[r2SCAN ΔSCF on r2SCAN+rVV10 geometries] hydroxylated bixbyite In2O3(111) surface with 3.4 bridging OH groups per nm², surface In atom (bonded to 5 O; 1.4 Å below the adsorbate-free surface's top heavy atom) beside reacted HCl (split into Cl (on In) and H (on O)), surface concentration Γ = 0.56 nm⁻² (remark: its lab check passed, but had no case like this; other products may be lower): In 3d5/2 binding energy shift relative to the substrate peak = 0.35 eV, ΔBE_initial(In 3d5/2) vs. substrate peak = 0.29 eV, final-state contribution to the In 3d5/2 core-level shift relative to the substrate peak = 0.06 eV
[r2SCAN ΔSCF on r2SCAN+rVV10 geometries] a-InGaZnO4 functionalized with OH at 6.9 groups/nm², surface In atom (bonded to 4 O, and to O of the adsorbate; 0.7 Å below the adsorbate-free surface's top heavy atom) beside the adsorbed product of the step O-In(acac)2* + H2O → O-In(OH)(acac)* + Hacac (earlier: In(acac)3 binds at O-H and loses acac as Hacac), surface concentration Γ = 0.86 nm⁻² (remark: its lab check passed, but had no case like this; one small patch, and a learned potential made the glass; the surface is metastable, as it has a lower form; the product may have lower forms): In 3d5/2 binding energy shift relative to the substrate peak = 0.05 eV, ΔBE_initial(In 3d5/2) vs. substrate peak = -0.33 eV, final-state contribution to the In 3d5/2 core-level shift relative to the substrate peak = 0.38 eV